DFT results

When the ligand transfer Cl* + H(Me2amd) → Me2amd* + HCl (Me2amd = N,N'-dimethylacetamidinate), which hands Me2amd to a top Cu atom (originally bonded to 3 Cl) on CuCl(110) (1.60 nm² cell) is calculated with r²SCAN+rVV10 (remark: the product has a lower form; the whole slab distorted, so it may not be the real surface), the product-state length of the new N-Cu bond is 1.98 Å.